{"compound": "amorphous ternary oxide containing indium and gallium in a mole ratio of 3 to 1", "system": "O atom (of a hydroxyl; neighbours Ga at 2.12 Å (which has 5 O), In at 2.23 Å (5 O), In at 2.25 Å (5 O); H at 0.989 Å; 0.99 Å from the defect) at interstitial H (charge +1; as a hydroxyl; nearest metals In at 2.4 Å, Ga at 2.6 Å, In at 2.7 Å, In at 2.9 Å and Ga at 3.2 Å)", "method": "r2SCAN", "remark": "not checked against measurements; a learned potential made the glass; without the cell's charged background, about 0.2 eV higher per unit of positive charge; with the core hole its sign may differ", "initial-state O 1s core-level binding energy shift relative to the O average in the defect-free film [eV]": 1.65, "initial-state contribution to the O 1s binding energy shift, referenced to the same atom with no defect present [eV]": 1.69}
{"compound": "non-crystalline InGaZnO4", "system": "O atom (bonded to 2 In, 1 Ga and 1 Zn; 3.57 Å from the defect) at an O vacancy (charge 0; the missing O was bonded to 1 In, 1 Ga and 1 Zn; nearest metals Zn at 1.7 Å, Ga at 1.7 Å, In at 2.5 Å, Ga at 2.6 Å and In at 2.9 Å)", "method": "r2SCAN", "remark": "not checked against measurements; a learned potential made the glass; includes a lasting rearrangement of the glass; with the core hole its sign may differ", "initial-state O 1s core-level binding energy shift relative to the O average in the defect-free film [eV]": -0.18, "initial-state contribution to the O 1s binding energy shift, referenced to the same atom with no defect present [eV]": -0.23}
{"compound": "amorphous 1:3:2 indium-gallium-zinc oxide", "system": "O atom (bonded to 3 Ga; 3.34 Å from the defect) at an O vacancy (charge +2; the missing O was bonded to 1 In, 1 Ga and 1 Zn; nearest metals Zn at 2.4 Å, In at 2.9 Å, Ga at 3.2 Å, Ga at 3.3 Å and Ga at 3.4 Å)", "method": "r2SCAN", "remark": "not checked against measurements; a learned potential made the glass; without the cell's charged background, about 0.2 eV higher per unit of positive charge; with the core hole its sign may differ", "initial-state O 1s core-level binding energy shift relative to the O average in the defect-free film [eV]": 0.11, "initial-state contribution to the O 1s binding energy shift, referenced to the same atom with no defect present [eV]": -0.22}
{"compound": "amorphous 2:1:1 indium-gallium-zinc oxide", "system": "O atom (bonded to 2 In and 1 Ga; 2.97 Å from the defect) at an O vacancy holding one H (charge -1; as H on metal; the missing O was bonded to 1 In, 1 Ga and 1 Zn; nearest metals In at 2.2 Å, In at 2.6 Å, Ga at 3.3 Å, Zn at 3.6 Å and Ga at 3.8 Å)", "method": "r2SCAN", "remark": "not checked against measurements; a learned potential made the glass; it may ionize in a larger cell; metals trap two of the electrons, and in HSE06 such forms are almost never as stable as charge +1; includes a lasting rearrangement of the glass; without the cell's charged background, about 0.2 eV higher per unit of positive charge; with the core hole its sign may differ", "initial-state O 1s core-level binding energy shift relative to the O average in the defect-free film [eV]": -0.10, "initial-state contribution to the O 1s binding energy shift, referenced to the same atom with no defect present [eV]": 0.12}
{"compound": "amorphous In-Ga-Zn oxide (In:Ga:Zn = 2:2:1)", "system": "O atom (bonded to 1 In and 2 Ga; 2.80 Å from the defect) at interstitial H (charge -1; as H on metal; nearest metals In at 1.9 Å, In at 2.0 Å, Ga at 2.8 Å, Ga at 3.0 Å and In at 3.3 Å)", "method": "r2SCAN", "remark": "not checked against measurements; a learned potential made the glass; usually not the lowest form at this charge; without the cell's charged background, about 0.2 eV higher per unit of positive charge; with the core hole its sign may differ", "initial-state O 1s core-level binding energy shift relative to the O average in the defect-free film [eV]": -0.11, "initial-state contribution to the O 1s binding energy shift, referenced to the same atom with no defect present [eV]": -0.10}
{"compound": "amorphous In-Ga-Zn oxide (In:Ga:Zn = 5:1:6)", "system": "O atom (neighbours Zn at 2.01 Å (which has 4 O), Zn at 2.04 Å (4 O), Zn at 2.06 Å (4 O), In at 2.08 Å (4 O); 2.42 Å from the defect) at an O vacancy holding one H (charge +1; as H on metal; the missing O was bonded to 2 In and 2 Zn; nearest metals Zn at 2.0 Å, In at 2.3 Å, Zn at 2.4 Å, In at 2.5 Å and Zn at 2.9 Å)", "method": "r2SCAN", "remark": "not checked against measurements; a learned potential made the glass; without the cell's charged background, about 0.2 eV higher per unit of positive charge; with the core hole its sign may differ", "initial-state O 1s core-level binding energy shift relative to the O average in the defect-free film [eV]": 0.27, "initial-state contribution to the O 1s binding energy shift, referenced to the same atom with no defect present [eV]": 0.54}
{"compound": "amorphous 2:1:2 indium-gallium-zinc oxide", "system": "O atom (neighbours In at 2.11 Å (which has 6 O), In at 2.11 Å (6 O), In at 2.14 Å (5 O); 3.44 Å from the defect) at interstitial H (charge -1; as H on metal; nearest metals In at 1.9 Å, In at 2.0 Å, Zn at 3.1 Å, Zn at 3.2 Å and In at 3.3 Å)", "method": "r2SCAN", "remark": "not checked against measurements; a learned potential made the glass; the structure isn't a minimum in HSE06; usually not the lowest form at this charge; without the cell's charged background, about 0.2 eV higher per unit of positive charge; with the core hole its sign may differ", "initial-state O 1s core-level binding energy shift relative to the O average in the defect-free film [eV]": -0.44, "initial-state contribution to the O 1s binding energy shift, referenced to the same atom with no defect present [eV]": -0.29}
{"compound": "amorphous In-Zn oxide (In:Zn = 1:5)", "system": "O atom (bonded to 1 In and 3 Zn; 2.90 Å from the defect) at an O vacancy holding one H (charge -1; as H on metal; the missing O was bonded to 4 Zn; nearest metals Zn at 1.8 Å, Zn at 1.9 Å, Zn at 2.1 Å, Zn at 2.7 Å and Zn at 3.1 Å)", "method": "r2SCAN", "remark": "not checked against measurements; a learned potential made the glass; it may ionize in a larger cell; metals trap two of the electrons, and in HSE06 such forms are almost never as stable as charge +1; without the cell's charged background, about 0.2 eV higher per unit of positive charge; with the core hole its sign may differ", "initial-state O 1s core-level binding energy shift relative to the O average in the defect-free film [eV]": 0.04, "initial-state contribution to the O 1s binding energy shift, referenced to the same atom with no defect present [eV]": -0.12}
{"compound": "amorphous In-Ga-Zn oxide (In:Ga:Zn = 1:1:4)", "system": "O atom (bonded to 1 In and 3 Zn; 3.99 Å from the defect) at interstitial H (charge -1; as H on metal; nearest metals Zn at 1.7 Å, In at 1.9 Å, Zn at 2.5 Å, In at 2.9 Å and Zn at 3.2 Å)", "method": "r2SCAN", "remark": "not checked against measurements; a learned potential made the glass; usually not the lowest form at this charge; without the cell's charged background, about 0.2 eV higher per unit of positive charge; with the core hole its sign may differ", "initial-state O 1s core-level binding energy shift relative to the O average in the defect-free film [eV]": -0.36, "initial-state contribution to the O 1s binding energy shift, referenced to the same atom with no defect present [eV]": -0.23}
{"compound": "amorphous 1:3:6 indium-gallium-zinc oxide", "system": "O atom (bonded to 1 In, 1 Ga and 1 Zn; 3.25 Å from the defect) at interstitial H (charge -1; as H on metal; nearest metals Zn at 1.7 Å, Zn at 1.7 Å, Ga at 2.6 Å, Zn at 2.7 Å and Ga at 3.0 Å)", "method": "r2SCAN", "remark": "not checked against measurements; a learned potential made the glass; usually not the lowest form at this charge; without the cell's charged background, about 0.2 eV higher per unit of positive charge; with the core hole its sign may differ", "initial-state O 1s core-level binding energy shift relative to the O average in the defect-free film [eV]": -0.25, "initial-state contribution to the O 1s binding energy shift, referenced to the same atom with no defect present [eV]": -0.04}